PBEsol run on nickel, film with its surfaces parallel to the (0001) planes, ~10 Å thick, outermost Ni replaced by Cu finished: D(E) averaged from about 0.2 eV below to about 0.2 eV above EF = 1.302 states/eV per atom, spin polarization near EF = -70.56 %, largest on-site spin moment = 0.652 μ_B
PBE run on In2Ga4SeS5, V_S⁰ defect (site 1 of 5) in a sheet, 36-atom supercell (remark: doubtful) finished: VBM depth below vacuum = 5.5 eV
SevenNet-0 (machine-learned potential) run on Ti3Nb3Bi2 [R32] finished: enthalpy of formation = -0.1 eV atom⁻¹
WC run on trigonal La10Sn6ICl [P-31m, no. 162] finished: D(E) averaged from about 0.4 eV below to about 0.4 eV above EF = 0.836 states/eV per atom
PBE run on monoclinic Zr2TiPtSi4 [Pm, no. 6], Ti_Zr⁰ defect (site 2 of 2), 32-atom supercell finished: mean outward relaxation of the nearest neighbours around the defect = -0.067 Å, greatest distance moved by any host atom = 0.093 Å
PBE run on MoRe [R-3m], (10-10) surface, 4.8 Å film finished: mean NN distance = 2.533 Å, extent of the slab's atomic coordinates along the surface normal = 3.500 Å, minimum nearest-neighbour distance = 2.494 Å
revPBE+D3(BJ) run on GaAl2PAs2 [Imm2], (010) surface, 12.0 Å film (remark: doubtful: the cell isn't fully relaxed) finished: calculated band gap = 1.1 eV
PBEsol run on monoclinic CdMnSeTe [Cm, no. 8], Cl_Se defect, 1-in-8 replacement finished: a-axis lattice constant = 7.409 Å, cell parameter along the b axis = 4.358 Å, lattice parameter c = 7.531 Å, mean dopant-site bond length (CN = 4) = 2.746 Å, ΔV/V (per-atom volumes) = 0.409 %
HSE06@PBE run on orthorhombic PbSnS2(010) surface [Amm2, no. 38], film thickness 10.3 Å finished: VBM depth below vacuum = 5.2 eV
MACE-MPA-0+D3(BJ) (machine-learned potential) run on trigonal In6Ga2Se5S3 [P3m1, no. 156] finished: G_Hill = 17.57 GPa, Hill-averaged Young's modulus = 44.12 GPa, C11 = 75.72 GPa, C12 = 27.64 GPa, C13 = 9.02 GPa, C33 = 44.34 GPa
r2SCAN run on Al4P3Sb [R3m], (11-20) surface, 4.0 Å film finished: VBM depth below vacuum = 5.9 eV
PBEsol run on trigonal Cd2Zn4S5Se [P3m1, no. 156], Ag_Cd defect (next to 1 S and 3 Se), 1-in-6 replacement finished: a-axis lattice constant = 3.868 Å, lattice parameter c = 19.60 Å, mean dopant-site bond length (CN = 4) = 2.509 Å, ΔV/V (per-atom volumes) = -0.996 %
PBEsol run on monoclinic TaMnGe4(100) surface [C2/m, no. 12], film thickness 16.5 Å finished: D(E) averaged from about 0.2 eV below to about 0.2 eV above EF = 0.477 states/eV per atom, spin polarization near EF = 4.09 %, largest on-site spin moment = 1.847 μ_B
PBE run on trigonal TaNbN [P31m, no. 157], O_N defect (site 2 of 2), 1-in-9 replacement finished: substitution energy E_sub = -0.4 eV
MACE-MPA-0 (machine-learned potential) run on L10 PdNi(110) surface, film thickness 11.3 Å finished: surface energy γ = 1.8 J/m²
r2SCAN run on SnGeSb4Te8 [P2/m], sheet, 2 layers finished: VBM depth below vacuum = 4.7 eV